{"compound": "amorphous phase of In-Ga-Zn-O with 3:1:1 cation stoichiometry", "system": "O atom (bonded to 1 In, 1 Ga and 1 Zn; 2.43 Å from the defect) at interstitial H (charge -1; as a hydroxyl; nearest metals Zn at 2.3 Å, Zn at 2.5 Å, In at 2.5 Å, In at 2.8 Å and Ga at 3.0 Å)", "method": "DFT-r2SCAN", "remark": "not checked against measurements; a learned potential made the glass; metals trap two of the electrons, and in HSE06 such forms are almost never as stable as charge +1; includes a lasting rearrangement of the glass; without the cell's charged background, about 0.2 eV higher per unit of positive charge; with the core hole its sign may differ", "initial-state chemical shift of the O 1s binding energy from its mean in the defect-free film [eV]": -0.35, "initial-state ΔBE(O 1s) vs. the same atom without the defect [eV]": -0.04}
{"compound": "amorphous InGaZnO4 (cooled at 270 K/ps)", "system": "O atom (bonded to 2 In and 1 Zn; 2.13 Å from the defect) at an O vacancy (charge +2; the missing O was bonded to 1 In and 3 Zn; nearest metals Zn at 1.9 Å, Zn at 2.1 Å, In at 2.6 Å, Zn at 2.9 Å and Ga at 3.3 Å)", "method": "DFT-r2SCAN", "remark": "not checked against measurements; a learned potential made the glass; includes a lasting rearrangement of the glass; without the cell's charged background, about 0.2 eV higher per unit of positive charge; with the core hole its sign may differ", "initial-state chemical shift of the O 1s binding energy from its mean in the defect-free film [eV]": -0.03, "initial-state ΔBE(O 1s) vs. the same atom without the defect [eV]": 0.46}
{"compound": "amorphous In-Ga-Zn oxide (In:Ga:Zn = 3:1:2)", "system": "O atom (bonded to 2 In and 2 Zn; 3.76 Å from the defect) at interstitial H (charge +1; as a hydroxyl; nearest metals In at 2.6 Å, In at 2.7 Å, Ga at 2.9 Å, In at 3.0 Å and Ga at 3.1 Å)", "method": "DFT-r2SCAN", "remark": "not checked against measurements; a learned potential made the glass; without the cell's charged background, about 0.2 eV higher per unit of positive charge; with the core hole its sign may differ", "initial-state chemical shift of the O 1s binding energy from its mean in the defect-free film [eV]": 0.66, "initial-state ΔBE(O 1s) vs. the same atom without the defect [eV]": 0.08}
{"compound": "amorphous HfO2 on amorphous InGa3Zn2O8", "system": "model's only O atom bonded to three Ga and one Hf in the amorphous InGa3Zn2O8 in a stack", "method": "PBEsol on HSE06 geometries", "remark": "atoms' shifts narrowly missed their lab check; one small model of the interface", "initial-state O 1s chemical shift referenced to the mean peak position inside the amorphous InGa3Zn2O8 layer [eV]": -0.47}
{"compound": "amorphous phase of In-Ga-Zn-O with 2:1:1 cation stoichiometry", "system": "O atom (bonded to 3 In and 1 Ga; 3.99 Å from the defect) at interstitial H (charge -1; as a hydroxyl; nearest metals Zn at 2.4 Å, Ga at 2.9 Å, In at 2.9 Å, In at 2.9 Å and In at 3.0 Å)", "method": "DFT-r2SCAN", "remark": "not checked against measurements; a learned potential made the glass; it may ionize in a larger cell; metals trap two of the electrons, and in HSE06 such forms are almost never as stable as charge +1; without the cell's charged background, about 0.2 eV higher per unit of positive charge; with the core hole its sign may differ", "initial-state chemical shift of the O 1s binding energy from its mean in the defect-free film [eV]": 0.39, "initial-state ΔBE(O 1s) vs. the same atom without the defect [eV]": 0.30}
{"compound": "amorphous In-Ga-Zn oxide (In:Ga:Zn = 1:3:2)", "system": "O atom (of a hydroxyl; neighbours Ga at 1.94 Å (which has 5 O), Ga at 2.00 Å (5 O); H at 0.971 Å; 0.97 Å from the defect) at an O vacancy holding two H (charge +2; as one H on metal and a hydroxyl; the missing O was bonded to 1 In, 1 Ga and 2 Zn; nearest metals Ga at 1.7 Å, Zn at 2.1 Å, Zn at 2.3 Å, In at 2.8 Å and Ga at 3.5 Å)", "method": "DFT-r2SCAN", "remark": "not checked against measurements; a learned potential made the glass; without the cell's charged background, about 0.2 eV higher per unit of positive charge; with the core hole its sign may differ", "initial-state chemical shift of the O 1s binding energy from its mean in the defect-free film [eV]": 1.34, "initial-state ΔBE(O 1s) vs. the same atom without the defect [eV]": 1.67}
{"compound": "non-crystalline In-Ga oxide of metal composition In:Ga = 3:1", "system": "O atom (bonded to 3 In and 1 Ga; 3.50 Å from the defect) at interstitial H (charge +1; as a hydroxyl; nearest metals In at 2.8 Å, Ga at 2.9 Å, In at 2.9 Å, In at 3.1 Å and In at 3.1 Å)", "method": "DFT-r2SCAN", "remark": "not checked against measurements; a learned potential made the glass; includes a lasting rearrangement of the glass; without the cell's charged background, about 0.2 eV higher per unit of positive charge; with the core hole its sign may differ", "initial-state chemical shift of the O 1s binding energy from its mean in the defect-free film [eV]": 0.33, "initial-state ΔBE(O 1s) vs. the same atom without the defect [eV]": 0.04}
{"compound": "amorphous In-Zn oxide (In:Zn = 1:3)", "system": "O atom (bonded to 1 In and 3 Zn; 3.24 Å from the defect) at interstitial H (charge +1; as a hydroxyl; nearest metals Zn at 2.4 Å, Zn at 2.5 Å, Zn at 2.5 Å, Zn at 2.5 Å and In at 2.6 Å)", "method": "DFT-r2SCAN", "remark": "not checked against measurements; a learned potential made the glass; without the cell's charged background, about 0.2 eV higher per unit of positive charge; with the core hole its sign may differ", "initial-state chemical shift of the O 1s binding energy from its mean in the defect-free film [eV]": 0.42, "initial-state ΔBE(O 1s) vs. the same atom without the defect [eV]": 0.01}
{"compound": "amorphous phase of In-Ga-Zn-O with 4:2:3 cation stoichiometry", "system": "O atom (bonded to 2 In and 2 Zn; 3.75 Å from the defect) at interstitial H (charge -1; as a hydroxyl; nearest metals Ga at 2.4 Å, Zn at 2.5 Å, Ga at 2.8 Å, Ga at 2.9 Å and In at 3.0 Å)", "method": "DFT-r2SCAN", "remark": "not checked against measurements; a learned potential made the glass; it may ionize in a larger cell; metals trap two of the electrons, and in HSE06 such forms are almost never as stable as charge +1; includes a lasting rearrangement of the glass; without the cell's charged background, about 0.2 eV higher per unit of positive charge; with the core hole its sign may differ", "initial-state chemical shift of the O 1s binding energy from its mean in the defect-free film [eV]": -0.29, "initial-state ΔBE(O 1s) vs. the same atom without the defect [eV]": 0.07}
{"compound": "non-crystalline In-Ga oxide of metal composition In:Ga = 1:5", "system": "O atom (bonded to 1 In and 2 Ga; 2.80 Å from the defect) at interstitial H (charge -1; as H on metal; nearest metals Ga at 1.5 Å, Ga at 2.5 Å, In at 2.5 Å, Ga at 3.0 Å and Ga at 3.2 Å)", "method": "DFT-r2SCAN", "remark": "not checked against measurements; a learned potential made the glass; usually not the lowest form at this charge; includes a lasting rearrangement of the glass; without the cell's charged background, about 0.2 eV higher per unit of positive charge; with the core hole its sign may differ", "initial-state chemical shift of the O 1s binding energy from its mean in the defect-free film [eV]": -0.07, "initial-state ΔBE(O 1s) vs. the same atom without the defect [eV]": 0.24}
{"compound": "amorphous phase of In-Ga-Zn-O with 1:1:2 cation stoichiometry", "system": "O atom (bonded to 1 In and 3 Zn; 2.90 Å from the defect) at an O vacancy (charge 0; the missing O was bonded to 1 Ga and 3 Zn; nearest metals Ga at 1.4 Å, Zn at 1.7 Å, Zn at 2.0 Å, Zn at 2.2 Å and In at 2.9 Å)", "method": "DFT-r2SCAN", "remark": "not checked against measurements; a learned potential made the glass; with the core hole its sign may differ", "initial-state chemical shift of the O 1s binding energy from its mean in the defect-free film [eV]": -0.23, "initial-state ΔBE(O 1s) vs. the same atom without the defect [eV]": 0.14}
{"compound": "amorphous phase of In-Ga-Zn-O with 2:2:1 cation stoichiometry", "system": "O atom (bonded to 2 In and 2 Ga; to 2 In and 1 Ga without the defect; 2.44 Å from the defect) at interstitial H (charge -1; as H on metal; nearest metals Ga at 1.8 Å, In at 2.0 Å, In at 2.7 Å, In at 3.0 Å and Ga at 3.0 Å)", "method": "DFT-r2SCAN", "remark": "not checked against measurements; a learned potential made the glass; usually not the lowest form at this charge; without the cell's charged background, about 0.2 eV higher per unit of positive charge; with the core hole its sign may differ", "initial-state chemical shift of the O 1s binding energy from its mean in the defect-free film [eV]": -0.12, "initial-state ΔBE(O 1s) vs. the same atom without the defect [eV]": -0.47}
{"compound": "amorphous In-Ga-Zn oxide (In:Ga:Zn = 5:1:3)", "system": "O atom (bonded to 4 In; 3.64 Å from the defect) at interstitial H (charge -1; as a hydroxyl; nearest metals Ga at 2.4 Å, Ga at 2.5 Å, In at 2.6 Å, Zn at 3.0 Å and In at 3.1 Å)", "method": "DFT-r2SCAN", "remark": "not checked against measurements; a learned potential made the glass; it may ionize in a larger cell; metals trap two of the electrons, and in HSE06 such forms are almost never as stable as charge +1; includes a lasting rearrangement of the glass; without the cell's charged background, about 0.2 eV higher per unit of positive charge; with the core hole its sign may differ", "initial-state chemical shift of the O 1s binding energy from its mean in the defect-free film [eV]": 0.34, "initial-state ΔBE(O 1s) vs. the same atom without the defect [eV]": 0.10}
{"compound": "non-crystalline Ga-Zn oxide of metal composition Ga:Zn = 5:1", "system": "O atom (bonded to 4 Ga; 3.31 Å from the defect) at interstitial H (charge -1; as a hydroxyl; nearest metals Ga at 2.3 Å, Ga at 2.4 Å, Ga at 2.4 Å, Ga at 2.9 Å and Ga at 3.0 Å)", "method": "DFT-r2SCAN", "remark": "not checked against measurements; a learned potential made the glass; metals trap two of the electrons, and in HSE06 such forms are almost never as stable as charge +1; without the cell's charged background, about 0.2 eV higher per unit of positive charge; with the core hole its sign may differ", "initial-state chemical shift of the O 1s binding energy from its mean in the defect-free film [eV]": -0.49, "initial-state ΔBE(O 1s) vs. the same atom without the defect [eV]": -0.38}
{"compound": "non-crystalline Ga-Zn oxide of metal composition Ga:Zn = 1:2", "system": "interstitial H (charge -1)", "method": "DFT-r2SCAN", "remark": "not checked against measurements; a learned potential made the glass; without the cell's charged background, about 0.2 eV higher per unit of positive charge; with the core hole its sign may differ; some sites include a lasting rearrangement of the glass; most sites probably have a lower form", "site-averaged initial-state chemical shift of the O 1s binding energy (mean for neighbouring O atoms up to 4 Å from the defect, relative to their own defect-free values, 8 defect sites) [eV]": -0.15, "minimum over 8 defect sites of the mean initial-state O 1s core-level binding-energy shift of O atoms within 4 Å of the defect, relative to the same atoms without the defect [eV]": -0.20, "initial-state O 1s ⟨EB(with defect) − EB(without defect)⟩ over the same O atoms within 4 Å of the defect (maximum of 8 sites) [eV]": -0.06}
{"compound": "amorphous phase of In-Ga-Zn-O with 10:1:1 cation stoichiometry", "system": "O atom (bonded to 3 In and 1 Ga; 3.49 Å from the defect) at interstitial H (charge -1; as a hydroxyl; nearest metals In at 2.6 Å, Ga at 2.6 Å, Ga at 2.8 Å, In at 2.8 Å and In at 3.1 Å)", "method": "DFT-r2SCAN", "remark": "not checked against measurements; a learned potential made the glass; it may ionize in a larger cell; metals trap two of the electrons, and in HSE06 such forms are almost never as stable as charge +1; includes a lasting rearrangement of the glass; without the cell's charged background, about 0.2 eV higher per unit of positive charge; with the core hole its sign may differ", "initial-state chemical shift of the O 1s binding energy from its mean in the defect-free film [eV]": 0.16, "initial-state ΔBE(O 1s) vs. the same atom without the defect [eV]": -0.01}
{"compound": "amorphous Ga2O3", "system": "O atom (bonded to 3 Ga; 2.93 Å from the defect) at an O vacancy holding one H (charge +1; as H on metal; the missing O was bonded to 3 Ga; nearest metals Ga at 1.7 Å, Ga at 2.5 Å, Ga at 2.6 Å, Ga at 3.6 Å and Ga at 3.6 Å)", "method": "DFT-r2SCAN", "remark": "not checked against measurements; a learned potential made the glass; includes a lasting rearrangement of the glass; without the cell's charged background, about 0.2 eV higher per unit of positive charge; with the core hole its sign may differ", "initial-state chemical shift of the O 1s binding energy from its mean in the defect-free film [eV]": -0.07, "initial-state ΔBE(O 1s) vs. the same atom without the defect [eV]": 0.02}
{"compound": "amorphous In-Ga-Zn oxide (In:Ga:Zn = 1:1:4)", "system": "O atom (bonded to 3 In and 1 Ga; 2.83 Å from the defect) at an O vacancy (charge +2; the missing O was bonded to 1 In and 3 Zn; nearest metals Zn at 2.4 Å, Zn at 2.4 Å, Zn at 2.4 Å, In at 2.6 Å and Zn at 3.1 Å)", "method": "DFT-r2SCAN", "remark": "not checked against measurements; a learned potential made the glass; includes a lasting rearrangement of the glass; without the cell's charged background, about 0.2 eV higher per unit of positive charge; with the core hole its sign may differ", "initial-state chemical shift of the O 1s binding energy from its mean in the defect-free film [eV]": 0.42, "initial-state ΔBE(O 1s) vs. the same atom without the defect [eV]": 0.31}
{"compound": "non-crystalline In-Zn oxide of metal composition In:Zn = 1:1", "system": "O atom (bonded to 3 In and 1 Zn; to 2 In and 2 Zn without the defect; 3.58 Å from the defect) at an O vacancy holding one H (charge +1; as H on metal; the missing O was bonded to 3 In and 1 Zn; nearest metals In at 2.0 Å, In at 2.3 Å, In at 2.5 Å, Zn at 2.6 Å and Zn at 2.6 Å)", "method": "DFT-r2SCAN", "remark": "not checked against measurements; a learned potential made the glass; without the cell's charged background, about 0.2 eV higher per unit of positive charge; with the core hole its sign may differ", "initial-state chemical shift of the O 1s binding energy from its mean in the defect-free film [eV]": 0.10, "initial-state ΔBE(O 1s) vs. the same atom without the defect [eV]": -0.24}